Computed values

rhombohedral LuPaO4 (R-3m) by DFT (r2SCAN) => mean atomic volume 12.7 A^3/atom
Hf5Au4 (I4/mmm) by DFT (r2SCAN) => mean atomic volume 19.7 A^3/atom
triclinic BaAg23CdNi7F48 (P-1) by r²SCAN+U => mean atomic volume 13.8 A^3/atom
orthorhombic K2CuZnAlTe4 (I222) by r²SCAN+rVV10 => mean atomic volume 29.9 A^3/atom
orthorhombic Mg4NbRh4Ga (Amm2) by DFT (r2SCAN) => mean atomic volume 15.7 A^3/atom
rhombohedral Tl2TiF6 (R-3m) by DFT (r2SCAN) => mean atomic volume 17.0 A^3/atom
trigonal HfS2 (P-3m1) by DFT (r2SCAN) => mean atomic volume 23.6 A^3/atom
MgP2 (Pna21) by DFT (r2SCAN) => mean atomic volume 23.1 A^3/atom